## SiO₂(101) surface (α-cristobalite) bearing 4.9 OH/nm² as single silanols, reaction O-Cu(acac)* + H2 → O-CuH* + Hacac (co-reactant's ligand exchange; following O-H* + Cu(acac)2 → O-Cu(acac)* + Hacac; the grafted Cu is bonded to one O of the surface), A = 1.63 nm² per surface cell
transition-state theory on ωB97M-V//r2SCAN+rVV10 with a CCSD(T) cluster correction results
remark: r2SCAN+rVV10 missed its lab check on barriers; the products lie above the transition state
log₁₀ of the rate of crossing the barrier from the gas, per free site, in s⁻¹, at p = 1 Torr and T = 100 °C: -13.5
log₁₀ of the rate of crossing the barrier from the gas, per free site, in s⁻¹, at p = 1 Torr and T = 200 °C: -9.9
log₁₀ of the rate of crossing the barrier from the gas, per free site, in s⁻¹, at p = 1 Torr and T = 300 °C: -7.6
log₁₀ of the rate of crossing the barrier from the gas, per free site, in s⁻¹, at p = 1 Torr and T = 400 °C: -6.0